## Ir6Al5Si [Cmmm, orthorhombic]
HSE06 hybrid DFT results
mean atomic volume: 13 Å³/atom